Computed values

HLE17 gives ordered GeSe₀.₇₅Te₀.₂₅ (Pm) a mean electron effective mass of 0.31 electron masses. QSGW predicts that Zn2HgSe2Te (Cm) has a theoretical smallest direct gap of 1.788 eV. vdW-DF-C09 gives H2MnO2 (C2/m) a net magnetic moment of 0.00 μB per atom. PBEsol gives FeCo₂Pt₄Ni (P2/m) a formation energy of -0.11 eV per atom.